When the (11-20) surface of In4NP3 (space group P3m1) (10.0 Å film) is calculated with DFT-HSE06, the calculated band-gap energy is 1.24 eV.
We ran DFT-PBEsol on Mg substituting for Ag in SrAg3Al2 (space group P6/mmm) (1 in 18) and found that its ΔE_sub is 0.25 eV.
We ran DFT-HSE06 on the (001) facet of LuNbO4 (space group C2/m) (20.2 Å film) and found that its ionization potential is 8.36 eV.
We ran DFT-r2SCAN on AgAu7Sn8Sb8 (space group P1) (remark: doubtful: it includes the strain energy of another functional's geometry) and found that its heat of formation is -0.08 eV per atom.
When the (010) facet of Ta11W (space group Cmmm) (20.8 Å film) is calculated with DFT-r2SCAN, the surface energy per unit area is 2.59 J m-2.
We ran DFT-HSE06 on Ir3CuZn4 (space group I4/mmm) and found that its electronic density of states near the Fermi level (within about 0.4 eV) is 0.275 states/eV per atom.
When Sc4Zn (space group I4/mmm) is calculated with DFT-HSE06 (remark: doubtful: it includes the strain energy of another functional's geometry), the heat of formation is -0.13 eV per atom.
When a neutral osmium vacancy in Rb2OsO2F4 (space group C2/m) (36-atom cell) is calculated with DFT-PBEsol, the highest spin moment of any atom is 0.306 μ_B.